Computed values

Within r2SCAN meta-GGA, an O atom (bonded to 4 Zn; 2.90 Å from the defect) at interstitial H (charge -1; as H on metal; nearest metals Zn at 1.7 Å, In at 1.9 Å, Zn at 2.4 Å, In at 3.1 Å and Ga at 3.5 Å) in a-InGaZnO4 (remark: such values missed their lab check; a learned potential made the glass; usually not the lowest form at this charge) is found to have a quadrupole coupling C_Q of ¹⁷O of 2.78 MHz and a field-gradient asymmetry η of 0.49.